DFT results

Sn2TiS4Se2 (Cm), Cl on the Se site (next to 1 Sn and 2 Ti), 25% Cl doping by GGA-PBE => calculated widest gap near the Fermi level 0.203 eV, calculated gap between filled and empty levels 0.000 eV
Mo2W2SSe7 (P3m1) by LDA => calculated widest gap near the Fermi level 0.563 eV, calculated gap between filled and empty levels 0.563 eV